Calculated properties

hexagonal gallium nitride, Fe_Ga–In_Ga, charge +1, spin 2, about Cs symmetry, nucleus: Ga with 4 N at 1.93 to 1.96 Å, 3.24 Å from the atom with the most spin, mean of 2 alike; HSE06 (remark: the isotropic part lacks core polarization); isotropic ⁶⁹Ga hyperfine coupling a: 12.6 MHz; axial ⁶⁹Ga hyperfine coupling b (A∥ = a + 2b): 1.79 MHz
corundum-type gallium(III) oxide, N_O, +5 charge state, N relaxes to an interstitial-like position next to the vacated site; HSE06 (partly with r2SCAN force constants) + T-matrix (remark: not checked against measurements; the defect's scattering is probably a little low; a charged defect's resonance can depend on the cell's size); lowest resonant phonon-scattering frequency (sharp or broad, from the scattering phase shifts): 2.7 THz
a-In–Ga–Zn–O with cation ratio In:Ga:Zn = 3:1:1, In atom (neighbours O at 2.07, 2.08, 2.09 and 2.33 Å; nearest metal Ga at 2.94 Å; 2.96 Å from the defect) at an O vacancy holding one H (charge 0; as H on metal; the missing O was bonded to 1 In and 3 Zn; nearest metals Zn at 2.0 Å, Zn at 2.0 Å, In at 2.2 Å, Zn at 2.8 Å and In at 3.0 Å); LAK on r2SCAN geometries (remark: a learned potential made the glass; it may ionize in a larger cell; this form is never the stable one in HSE06); net s spin on the atom (in its PAW sphere): 0.072 electrons; net p spin on the atom (in its PAW sphere): 0.040 electrons; net d spin on the atom (in its PAW sphere): 0.004 electrons
initially bare β-Si3N4(10-10), after adsorbing 1.5 H per nm², reaction 1/2 H2(g) → H(surface), 1.32 nm² cell; rev-vdW-DF2//r2SCAN+rVV10 (remark: not checked against measurements); mean reaction energy (from zero up to this coverage): -1.52 eV
AlH(CH3)(ads) on RuAl(110) with Al/Ru termination; optB88-vdW//rev-vdW-DF2 (remark: the same calculation in rev-vdW-DF2 missed its lab check); formation energy (against Al(s) and CH4(g)): -1.73 eV
reaction Mo((CH3)3CN)2(N(CH3)2)2* → Mo((CH3)3CN)2(N(CH3)2)* + N(CH3)2* on Mo(321) precovered with 5.4 Si per nm², slab area 1.67 × 10⁻¹⁴ cm² per cell; harmonic transition-state theory on RPBE//rev-vdW-DF2 (remark: may be too fast, as any rise to the separated fragments isn't counted); log10 of the reaction probability per collision from the gas (300 °C): -23.4
the aqueous conversion of [Hf(C2H5O2)(OH)(H2O)6]²⁺ (dodecahedral, singlet, ligand bound by 1 alcohol O, protonated at alcohol O) to [Hf(C2H5O2)(OH)(H2O)4]²⁺ (octahedral, singlet, ligand bound by 1 alcohol O, protonated at alcohol O), balanced by liquid water; ligand, in any protonation state: ethylene glycol; r2SCAN-D4/SMD//B3LYP-D4 with no outer waters (remark: not checked against measurements); standard Gibbs energy change at 25 °C: -2.4 kJ/mol
gaseous AlMe2(NEt2), name: (diethylamido)dimethylaluminium; binary-encounter-Bethe (BEB) theory on G0W0 levels//ωB97X-D3(BJ) (remark: not checked against measurements); total electron-impact ionization cross section at 10 eV: 0.299 Å²; total electron-impact ionization cross section at 12 eV: 1.04 Å²; total electron-impact ionization cross section at 15 eV: 3.56 Å²; total electron-impact ionization cross section at 20 eV: 9.24 Å²; total electron-impact ionization cross section at 30 eV: 17.2 Å²; total electron-impact ionization cross section at 50 eV: 23.3 Å²
monoclinic hafnia, C_O–Sn_Hf, O site, CN = 3 (Hf), d_avg = 2.08 Å, M = 1 μB (q = +1), 2 μB (q = 0); r²SCAN (remark: one charge is never the lowest (negative U); the spin is unsure; one vibration describes it poorly; from an extrapolated curve; such values missed their lab check); Huang Rhys factor (charge 0, from the geometry of charge +1): 110
amorphous In-Ga-Zn oxide (In:Ga:Zn = 1:3:2), O atom (bonded to 2 Ga and 2 Zn; 3.01 Å from the defect) at an O vacancy (charge 0; the missing O was bonded to 2 Ga and 1 Zn; nearest metals Ga at 1.5 Å, Ga at 1.6 Å, Zn at 1.9 Å, Ga at 3.5 Å and Zn at 3.5 Å); HSE06 on r2SCAN geometries (remark: such values missed their lab check; a learned potential made the glass; the sign means little, as η is near 1); quadrupole coupling C_Q of ¹⁷O: -2.50 MHz
hydroxylated rutile-phase SnO2(110) bearing 4.7 terminal and 4.7 bridging OH groups per nm², reaction O-H* + In(acac)3 → O-In(acac)2* + Hacac (first ligand exchange), slab model with a 1.29 nm² lateral cell; RPBE//r2SCAN+rVV10 (remark: r2SCAN+rVV10 missed its lab check on barriers; crowded by its periodic images; sensitive to the slab's thickness; the saddle may be that of another motion); activation barrier (from the adsorbed state): 0.23 eV; transition-state energy (relative to the separated reactants): 1.48 eV; reverse barrier (from an intermediate): 0.29 eV
the reactant complex of the gas-phase oxygen transfer Ir(C2H4)(acac) + N2O → IrO(C2H4)(acac) + N2, singlet; acac: acetylacetonate; ωB97X-D3(BJ); N-O distance (bond that the reaction breaks): 1.19 Å; N-O Mayer bond order (bond that the reaction breaks): 1.81; Ir-O distance (bond that the reaction forms): 4.24 Å; Ir-O Mayer bond order (bond that the reaction forms): 0.06
O vacancy with 2 added H atoms near the amorphous Al2O3/amorphous SiO2 interface, 0.5 angstroms inside the SiO2 (amorphous) from interface 1; HSE06 (remark: one site in one model; one charge is only metastable; includes a wider rearrangement of the stack; this method missed its lab check); transition level above valence band of amorphous Al2O3 (0/-1): 5.73 eV
α-Al2O3 (space group R-3c), La on Al's site next to Y on Al's site, charge -1, spin 1/2, about C1 symmetry, nucleus: O with 2 Al at 1.78 to 1.93 Å, 1 Y at 2.08 Å and 1 La at 2.34 Å, 2.08 Å from the atom with the most spin; DD-PBE0 on HSE06 geometries; isotropic ¹⁷O hyperfine coupling a: -0.20 MHz; axial ¹⁷O hyperfine coupling b (A∥ = a + 2b): -3.57 MHz; quadrupole coupling eQVzz/h of ¹⁷O: -4.43 MHz; net spin on the atom (in its Voronoi cell): 0.067 electrons
H2O* → OH* + H* step on an Ru(10-15) slab with 2.4 Me-amd per nm² already adsorbed, 1.69 nm² cell, Me-amd: N,N'-dimethylacetamidinate; harmonic transition-state theory on optB88-vdW//rev-vdW-DF2 (remark: the same calculation in rev-vdW-DF2 missed its lab check on clean surfaces' barriers); log10 of the forward rate constant in s⁻¹ (200 °C): 7.3; log10 of the forward rate constant in s⁻¹ (300 °C): 8.2; log10 of the forward rate constant in s⁻¹ (400 °C): 8.9; log10 of the backward rate constant in s⁻¹ (300 °C, per site at unit coverages): 1.9
surface reaction SiI3OCH(CH3)2_ads → SiI2OCH(CH3)2_ads + I_ads on Ti5Si3(0001), Si/Ti termination; harmonic transition-state theory on rev-vdW-DF2 (remark: this method missed its lab check on barriers; the program warned about an electronic state; an adsorbate has partly split; it probably has a faster way to split); log10 of the forward rate constant in s⁻¹ (200 °C): 11.5; log10 of the forward rate constant in s⁻¹ (300 °C): 11.7; log10 of the forward rate constant in s⁻¹ (400 °C): 11.8
clean GaP(110), reaction As(CH3)3(g) → As(CH3)2* + CH3* (dissociative adsorption; As(CH3)2 goes to the P atom and CH3 to the Ga atom) at two bonded surface atoms (bare Ga and bare P), 1.25 nm² cell; HSE06-D3(BJ)//r2SCAN+rVV10 (remark: its k-points omit Γ, so the gap may be too wide); calculated gap of the thin slab with its surface states (before the step): 2.34 eV; highest occupied level of the slab (before the step, relative to vacuum): -6.03 eV; lowest unoccupied level of the slab (before the step, relative to vacuum): -3.69 eV; calculated gap of the thin slab with its surface states (at the transition state): 1.41 eV; calculated gap of the thin slab with its surface states (with the products adsorbed): 2.35 eV
quartz (silica) (space group P3221), Al_Si–S_O, lowest-energy configuration for each charge state; DD-r2SCAN (remark: not checked against measurements); relaxation volume (charge +1, Fermi level at the valence band top): 0.4 Å³; relaxation volume (charge +1, Fermi level at the conduction band bottom): 21.0 Å³; slope of the formation energy with tensile biaxial strain in the (001) plane (charge +1, Fermi level at the valence band top): 41 meV/%; slope of the formation energy with tensile strain under uniaxial stress along [100] (charge +1, Fermi level at the valence band top, minimum over orientations): -75 meV/%; slope of the formation energy with tensile strain under uniaxial stress along [100] (charge +1, Fermi level at the valence band top, maximum over orientations): 73 meV/%
NbC (niobium monocarbide) (space group Fm-3m), vacancy-mediated migration of platinum, substituting for Nb, as a complex with a vacant Nb site; r²SCAN (remark: this method missed its lab check); activation energy of diffusion at a fixed vacancy concentration: 3.56 eV
Si(100)-(2×1), with one OH and one H on each dimer, and every OH on the same side of the row, after 3.4 exchanges per nm² of OH for Cl, one impact of a neutral 25 eV Ar atom, incident along the normal, on a line that passes 1.39 Å from Cl 1.9 Å above the top and 1.74 Å from Si 0.1 Å below the top, slab at 0 K; r2SCAN molecular dynamics (remark: one trajectory, not a mean); greatest depth of the Ar (below the host's highest atom, negative above it): 1.57 Å; closest approach of the projectile to any Cl atom: 1.89 Å; closest approach of the projectile to any H atom: 2.25 Å; closest approach of the projectile to any Si atom: 1.93 Å; greatest recoil energy of any of the slab's Si atoms: 1.57 eV; greatest recoil energy of any of the slab's H atoms: 0.46 eV
diamond(111), with one H on each top C atom, after adsorbing 4.6 H per nm², reaction 1/2 H2(g) → H(surface), periodic surface cell, 0.88 nm² in area; RPBE//r2SCAN+rVV10 (remark: r2SCAN+rVV10 missed its lab check on metals; a rebuilt layer, which a real surface needn't reach); mean reaction energy (from zero up to this coverage): 0.92 eV; mean reaction energy (from 2.3 per nm² up to this coverage): 0.68 eV
tetragonal (P42/nmc) Hf0.5Zr0.5O2 co-doped with 6.25 at.% Sr and 6.25 at.% W (cation basis), fully relaxed, single Hf14Zr14Sr2W2O64 SQS; r2SCAN+rVV10 (remark: the tetragonal cell is distorted, and is tetragonal only on average); mean Bader charge of Sr: 1.60 e; mean Bader charge of Hf: 2.73 e; mean Bader charge of Zr: 2.69 e; mean Bader charge of W: 3.13 e; mean Bader charge of O: -1.34 e
gas-phase dissociation ZrH(iPr)3⁺ (rearranged) → Zr(iPr)3⁺ (rearranged) + H; ωB97M-V//ωB97X-D3(BJ) (remark: not checked against measurements); dissociation energy at 0 K: 1.17 eV
ScN (scandium nitride) (space group Fm-3m), (001)[110] shear loading, all other σ_ij = 0; r²SCAN; lowest phonon frequency (over a small supercell's wavevectors without the translations, negative if imaginary, at 14% shear strain): 4.99 THz; lowest phonon frequency (over a small supercell's wavevectors without the translations, negative if imaginary, at 17.5% shear strain): 3.00 THz
amorphous Ga-Zn-O with Ga:Zn = 1:1, O atom (bonded to 2 Ga and 1 Zn; 3.16 Å from the defect) at interstitial H (charge -1; as H on metal; nearest metals Zn at 1.6 Å, Ga at 1.8 Å, Zn at 2.4 Å, Ga at 3.0 Å and Zn at 3.1 Å); HSE06 on r2SCAN geometries (remark: such values missed their lab check; a learned potential made the glass; usually not the lowest form at this charge); quadrupole coupling C_Q of ¹⁷O: 5.15 MHz
Fe-doped wurtzite AlN with Fe on 25% of cation sites, σ = 0, monodomain, single SQS configuration, Al36Fe12N48; r2SCAN+rVV10 (remark: this method missed its lab check; the gap is narrow, which makes responses unsure; an electronic state is unsure); piezoelectric constant d33: 5.8 pm/V; piezoelectric constant d31: -2.5 pm/V; piezoelectric constant d15: -2.4 pm/V; piezoelectric constant d33,f of a clamped film (along c): 4.03 pm/V
threefold-coordinated C atom with one dangling bond and three Si neighbours, near the interface between Al2O3 and 4H-SiC(0001), 0.9 Å into the 4H-SiC from interface 2, the C face, (000-1), of 4H-SiC against Al2O3, total charge +1, reaction: C-H → bare C + H in a nearby bond; HSE06 (remark: one path at one site in one model; the bonds that change differ from those named; this method missed its lab check); energy of the transition state relative to the neutral passivated site alone and a hole at the valence edge of 4H-SiC: 2.94 eV; energy of the final state relative to the neutral passivated site alone and a hole at the valence edge of 4H-SiC: 0.33 eV
amorphous Ga-Zn-O with Ga:Zn = 5:1, Ga atom (bonded to 4 O; 2.82 Å from the defect) at interstitial H (charge -1; as H on metal; nearest metals Ga at 1.5 Å, Zn at 2.1 Å, Ga at 2.5 Å, Ga at 2.8 Å and Ga at 2.9 Å); LAK on r2SCAN geometries (remark: such values missed their lab check; a learned potential made the glass; usually not the lowest form at this charge; the sign means little, as η is near 1); quadrupole coupling C_Q of ⁷¹Ga: 12.3 MHz
4H-SiC (space group P63mc), Al on Si's site next to vanadium (V, which isn't a vacancy) on Si's site, in its lowest form at each charge; HSE06 (remark: the pair may not be bound; not checked against measurements); transition level above valence band (-1/-2): 2.58 eV; pressure coefficient of the transition level's height above the valence band (-1/-2): 17 meV/GPa; pressure coefficient of the transition level's depth below the conduction band (-1/-2): -15 meV/GPa
amorphous Al2O3 on (-201) β-Ga2O3, O atom (bonded to 3 Al at 1.74 to 1.90 Å; 2.6 Å from the defect's centre; 4.7 Å into the amorphous Al2O3 from the other interface) at an O vacancy (charge +2; 5.4 Å into the amorphous Al2O3 from the interface) in a stack; PBEsol ΔSCF on HSE06 geometries (remark: atoms' shifts narrowly missed their lab check; one small model of the interface; the glass has partly ordered; includes a wider rearrangement of the stack; atoms move off their sites; includes this model's interface dipole); core-level O 1s binding-energy shift (relative to the mean line inside the β-Ga2O3 without the defect): 0.63 eV; initial-state part of the O 1s shift (relative to the mean line inside the β-Ga2O3 without the defect): -0.50 eV; final-state (screening) part of the O 1s shift (relative to the mean line inside the β-Ga2O3 without the defect): 1.13 eV
a-SiOₓ (x = 1.5, Si44O66 model), reaction Si-O + NH3 → Si-NH2 + H-O of one molecule with one Si-O bond, attack on Si bonded to 4 O, cleaving one typical 1.63 Å bond to O that bridges 2 Si at 156°; r2SCAN+rVV10 (remark: this method missed its lab check on reaction energies; the glass is a bond-switching model); free energy of reaction (each gas at 1 bar, 25 °C): 1.51 eV; free energy of reaction (each gas at 1 bar, 400 °C): 2.13 eV; free energy of reaction (each gas at 1 bar, 900 °C): 2.91 eV
the reaction NiCp(NO)* → Ni(NO)* + (Cp)* on Ni-terminated δ-Ni2Si(100) (axes b < a < c) precovered with 7.6 H per nm², 1.05 nm² cell; r2SCAN+rVV10//rev-vdW-DF2 (remark: the same calculation in rev-vdW-DF2 missed its lab check on clean surfaces' barriers; the barrier may be too high, as the path starts above the reactants' lowest state; the layer rearranges into a higher form than its reference, and a lower one may exist; the clean surface was searched harder than the layer); energy of the transition state less that on the clean surface, both relative to the gas: 0.88 eV